Computed values

| Compound | Method | Remark | ΔE relative to R-3c [meV/atom] |
|---|---|---|---|
| ferroelectric LiNbO3 | PBEsol | doubtful: it includes the strain energy of another functional's geometry | -32.74 |